rev-vdW-DF2 gives GaEt3 adsorbed on bare Pd(111) (coverage 0.95 per nm², intact) (remark: the same calculation in r2SCAN+rVV10 missed its lab check; at best metastable, as a reacted form is lower in r2SCAN+rVV10) an adsorbate binding energy Eb (more negative = stronger binding) of -1.27 eV.
rev-vdW-DF2//r²SCAN+rVV10 gives HBr on hydroxylated MgO(111) bearing 13.1 bridging OH groups per nm² (1.09 intact molecules per nm²) (remark: not checked against measurements; at best metastable, as a reacted form is lower in r2SCAN+rVV10) an adsorbate binding energy Eb (more negative = stronger binding) of -0.17 eV.
optB88-vdW//rev-vdW-DF2 gives Al(CH3)3 adsorbed on Al-terminated γ-TiAl(110) precovered with 4.4 N(CH3)2 per nm² (in-plane cell area 1.37 nm²) (remark: the same calculation in rev-vdW-DF2 missed its lab check on clean surfaces; an adsorbed state may be short-lived; it may split as it lands) an adsorption energy ΔE_ads (exothermic negative) of -0.59 eV.
RPBE//rev-vdW-DF2 gives Al(CH3)3/Pt(111) (remark: the same calculation in rev-vdW-DF2 missed its lab check; a bond is so stretched that an adsorbate may be little more than its pieces) an adsorption energy ΔE_ads (exothermic negative) of -1.35 eV and a formation energy relative to Al(s), CH4(g) and H2(g) of 0.75 eV.
rev-vdW-DF2 gives SiHCl3 on the Ni-terminated (100) surface of δ-Ni2Si (axes b < a < c) bearing 5.7 Cl atoms per nm² (in-plane cell area 1.05 nm²) (remark: this method missed its lab check on clean surfaces) an adsorption energy ΔE_ads (exothermic negative) of -0.92 eV.
HSE06-D3//r²SCAN+rVV10 gives RuCp2 adsorbed on fluorinated anatase TiO2(001), with 4.7 terminal F per nm² (0.78 intact molecules per nm²) (remark: not checked against measurements; the real surface's reconstruction is left out) an adsorbate binding energy Eb (more negative = stronger binding) of -0.71 eV.
r²SCAN+rVV10//rev-vdW-DF2 predicts that CH3CHCHC(CH3)O adsorbed on the Al/Ru-terminated RuAl(110) surface (remark: the same calculation in rev-vdW-DF2 missed its lab check; the slab's lower magnetic state isn't used) has an adsorption energy ΔE_ads (exothermic negative) of -2.69 eV and a formation energy E_f with respect to gaseous CH4, H2O and H2 of 3.40 eV.
r²SCAN+rVV10//rev-vdW-DF2 gives adsorbed cyclo[CH2CH2CH2CH2CH2] on the Si-terminated Mo5Si3(110) surface (remark: the same calculation in rev-vdW-DF2 missed its lab check) an adsorption energy ΔE_ads (exothermic negative) of -0.48 eV and an energy of formation from CH4(g) and H2(g) of 3.45 eV.